* AlGaSb2(001) with a La overlayer: DFT-r2SCAN areal energy density of the interface -3.13 J/m^2
* c-BN(001) with a Mo2N overlayer: DFT-r2SCAN areal energy density of the interface 3.07 J/m^2